{"formula": "missing O atom with F added, near the boundary of amorphous SiO₂ on amorphous InGaZnO₄", "case": "2.2 Å into the amorphous InGaZnO4 from interface 1", "xc": "r2SCAN", "remark": "one site in one model; a lower structure may be missing; not checked against measurements", "passivation reaction energy (negative if exothermic) exchanging atoms with F2 molecules (Fermi level at mid-gap of amorphous InGaZnO4) [eV]": -4.00, "passivation reaction energy (negative if exothermic) from HF, releasing 1/2 H2 (Fermi level at mid-gap of amorphous InGaZnO4) [eV]": -1.18}
{"formula": "amorphous indium zinc oxide with an atomic In:Zn ratio of 1:5", "case": "O atom (bonded to 4 Zn; to 1 In and 3 Zn without the defect; 3.79 Å from the defect) at an O vacancy (charge 0; the missing O was bonded to 3 In and 2 Zn; nearest metals In at 1.5 Å, Zn at 2.2 Å, Zn at 2.3 Å, In at 2.6 Å and In at 2.6 Å)", "xc": "r2SCAN", "remark": "not checked against measurements; a learned potential made the glass; with the core hole its sign may differ", "initial-state O 1s binding-energy shift (relative to its element's mean in the defect-free film) [eV]": -0.04, "initial-state O 1s binding-energy shift (relative to the same atom without the defect) [eV]": 0.19}
{"formula": "otherwise adsorbate-free GaN(101̄0) slab with an applied in-plane strain of +3.0%", "case": "reaction H* + H* → H2(g) (recombinative desorption) at two bonded surface atoms (Ga-H and N-H), 1.40 nm² cell", "xc": "transition-state theory on ωB97M-V//r2SCAN+rVV10", "remark": "r2SCAN+rVV10 missed its lab check on barriers", "log10 of the rate constant of crossing the barrier in s⁻¹ (700 °C)": 0.6, "log10 of the rate constant of crossing the barrier in s⁻¹ (900 °C)": 2.8, "log10 of the rate constant of crossing the barrier in s⁻¹ (1100 °C)": 4.3}
{"formula": "amorphous-phase Nb₂O₅", "case": "one H2 molecule", "xc": "PBE0-D3(BJ) on r2SCAN+rVV10 geometries", "remark": "not checked against measurements; a learned potential made the glass", "solution energy at the lowest site (from the free gas, negative if bound, median over 5 cells) [eV]": -0.20}